{"compound": "Ni₄AsN₇", "space_group": "No. 146", "method": "vdW-DF-C09", "remark": "doubtful: it includes the strain energy of another functional's geometry", "formation energy per atom [eV/atom]": 0.09}
{"compound": "CaSiF₆", "space_group": "No. 148", "system": "uniaxial strain ε = -2% along [0001]", "method": "PBEsol", "remark": "doubtful: the pseudopotential, basis or grid may have caused an error", "strain-induced change in total energy [meV/atom]": 0.442}